AuAg<sub>3</sub>In<sub>8</sub> (Pm-3m), (111) surface plane, 11.4-Å-thick slab by SevenNet-0 (machine-learned potential) → γ<sub>surf</sub> 0.38 J m-2
MgRuO4 (P21/c), (001) surface, 7.5 Å film by SevenNet-l3i5 (machine-learned potential) → γ<sub>surf</sub> 0.83 J m-2
InSbSe<sub>2</sub> (R-3m), (11-20) surface plane, 14.6-Å-thick slab by DFT-PBEsol → γ<sub>surf</sub> 0.39 J m-2
Pd<sub>8</sub>GaTe<sub>2</sub> (P-1), (010) surface plane, 12.0-Å-thick slab by rev-vdW-DF2 (remark: doubtful: it includes the strain energy of another functional's geometry) → γ<sub>surf</sub> 1.01 J m-2
ZrCu3 (P63/mmc), (0001) surface, 4.2 Å film by DFT-PBEsol → γ<sub>surf</sub> 1.86 J m-2
Hf<sub>4</sub>GeSi (P4/mcc), (101) surface plane, 8.1-Å-thick slab by DFT-r2SCAN → γ<sub>surf</sub> 2.23 J m-2
HfAu<sub>2</sub>Al (P6<sub>3</sub>/mmc), (10-10) surface plane, 11.4-Å-thick slab by r2SCAN+SOC (remark: doubtful: it includes the strain energy of another functional's geometry) → γ<sub>surf</sub> 1.88 J m-2
FeAs4 (C2/m), (110) surface, 10.5 Å film by DFT (LDA) (remark: doubtful: it includes the strain energy of another functional's geometry) → γ<sub>surf</sub> 1.50 J m-2
Zn<sub>4</sub>Al<sub>3</sub> (P6<sub>3</sub>/m), (0001) surface plane, 9.2-Å-thick slab by HSEsol (remark: doubtful: it includes the strain energy of another functional's geometry) → γ<sub>surf</sub> 0.63 J m-2
Y2PdCuAl4 (Amm2), (010) surface, 6.4 Å film by AM05 (remark: doubtful: it includes the strain energy of another functional's geometry) → γ<sub>surf</sub> 1.72 J m-2
RbTlS (C2/m), (110) surface plane, 12.6-Å-thick slab by DFT (LDA) (remark: doubtful: it includes the strain energy of another functional's geometry) → γ<sub>surf</sub> 0.32 J m-2
HfSnS<sub>3</sub>Se (Imm2), (110) surface plane, 15.6-Å-thick slab by DFT-HSE06 → γ<sub>surf</sub> 0.35 J m-2
NbW<sub>2</sub>Mo (Immm), (010) surface plane, 6.7-Å-thick slab by MS0 (remark: doubtful: it includes the strain energy of another functional's geometry) → γ<sub>surf</sub> 3.33 J m-2
Ge<sub>6</sub>SiC (R3m), (11-20) surface plane, 3.8-Å-thick slab by DFT-PBEsol → γ<sub>surf</sub> 0.65 J m-2
Ta<sub>8</sub>Mo (I4/mmm), (101) surface plane, 12.3-Å-thick slab by PET-MAD-S 1.6 (machine-learned potential) → γ<sub>surf</sub> 2.93 J m-2
WNiSi (Pnma), (001) surface plane, 3.5-Å-thick slab by SevenNet-l3i5 (machine-learned potential) → γ<sub>surf</sub> 2.64 J m-2